Simulation summary

a single Cu adatom on Mo(110) with Ta in a quarter of its top layer
functional: RPBE
remark: not checked against measurements; the added element's arrangement is assumed
hopping barrier along the easiest diffusion direction: 0.317 eV

AlP (F-43m), Bi on P's site at the intrinsic stacking fault on (111), charge 0
functional: r2SCAN (VASP)
defect relaxation volume away from the fault, in the bulk-like region: 17.5 Å^3

BH₃(ads) → BH₂(ads) + H(ads) on the Rh(111) surface
functional: harmonic transition-state theory on r2SCAN+rVV10//rev-vdW-DF2
remark: the same calculation in rev-vdW-DF2 missed its lab check on barriers; the slab's lower magnetic state isn't used
log10 k_f(200 °C) in s⁻¹: 12.8
log10 k_f(300 °C) in s⁻¹: 13.0
log10 k_f(400 °C) in s⁻¹: 13.1
base-10 logarithm of the per-site reverse rate constant in s⁻¹ at 300 °C and unit coverages: 11.1
common logarithm of the reaction probability per molecule striking the surface from the gas at 300 °C: 0.0

isolated system of one neutral strontium atom and one neutral ruthenium atom, lowest electronic state found, relative to the separated-atom limit
functional: scalar-relativistic PBE0
remark: not checked against measurements
interaction energy at a separation of 0.8 Å: 503.6 eV
interaction energy at a separation of 0.9 Å: 307.0 eV
interaction energy at a separation of 1 Å: 186.5 eV
interaction energy at a separation of 1.1 Å: 114.1 eV
interaction energy at a separation of 1.2 Å: 70.14 eV
interaction energy at a separation of 1.3 Å: 42.88 eV

aqueous [VO2F3]²⁻, trigonal bipyramidal, singlet
functional: ωB97M-V/SMD//B3LYP-D4 with no outer waters
ε_HOMO: -10.073 eV
lowest unoccupied molecular orbital (LUMO) energy (state may be diffuse): 0.688 eV
Gibbs energy of solvation in a continuum solvent: -897.7 kJ mol⁻¹
dipole moment μ about the centre of mass: 0.96 D

gas-phase reaction Al(N(CH3)2)Cl2 → Al(N(CH3)2)Cl + Cl
functional: r2SCAN+rVV10//PBE0-D3(BJ)
remark: not checked against measurements
enthalpy of reaction at 298 K: 486.9 kJ mol⁻¹

amorphous TiSi with one added W atom, initially placed in the largest voids and relaxed, averaged over sites
functional: PBEsol on r2SCAN geometries
remark: the same calculation in r2SCAN missed its lab check; a learned potential made the glass; single hops understate the barrier to diffusion
E_m of the easiest single hop: 1.65 eV
E_sol at the TS of the minimum-barrier hop (vs. bulk W): 2.07 eV

adsorbate-free Si(100) with buckled Si-Si dimers in a p(2×2) arrangement, Cl atom (in ClH2Si; bonded to Si) of reacted SiH2Cl2 (split into ClH2Si (on Si) and Cl (on Si)), surface coverage 0.85 nm⁻²
functional: PBEsol ΔSCF on r2SCAN+rVV10 geometries
remark: not checked against measurements; other products may be lower
E_B(Cl 2p3/2) − E_B(Cl 2p3/2, Cl bonded to Si in SiH₂Cl₂ gas): -1.91 eV

gas-phase reaction Al(CH3CH(CH3)O)(CH3)2 + Si(NH2)4 → Al(CH3CH(CH3)O)(CH3)(NH2) + Si(CH3)(NH2)3, second reactant: a molecular model of an amino group; surface modeled: silicon nitride
functional: CCSD(T)//ωB97X-D3(BJ)
remark: not checked against measurements; the pair has a much lower bound form, so the molecule may stay on the site instead
ΔH_rxn at 298 K: -20.5 kJ mol⁻¹

baddeleyite-type HfO₂, vacancy–niobium defect pair (V_O–Nb_Hf), O site with 4 Hf ligands, mean bond length 2.20 Å, net spin moment 1 μB when the charge is 0 and 2 μB when it is -1
functional: HISS
remark: the host also self-traps holes; such values missed their lab check
vertical transition energy for radiative hole capture, initial charge state -1: 4.32 eV
vertical photoionization energy for hole emission from charge state 0: 6.00 eV

β-Si3N4(0001) with 6.0 F and 6.0 NH per nm², after replacing 1.3 N per nm² by 3 F each, reaction N(surface) + 3/2 F2(g) → 3 F(surface) + 1/2 N2(g), 1.50 nm² cell
functional: RPBE//r2SCAN+rVV10
remark: not checked against measurements; a rebuilt layer, which a real surface needn't reach
integral reaction energy at this coverage, averaged from zero coverage: -8.91 eV

B20 CoSi(001) / about 10 Å of melt-quenched TiN / B20 CoSi(001) junction, lowest-energy of 3 small samples, layers listed bottom to top, close-packed rows parallel
functional: LDA + Landauer transport
remark: the same calculation in r2SCAN missed its lab check on sharp joins of pure metals; a learned potential made the glass; the film is partly ordered; sensitive to the cell, as the crystal has few channels; its magnetic state is unsure
spin-up specific resistance: 112 fΩ m²
spin-down specific resistance: 112 fΩ m²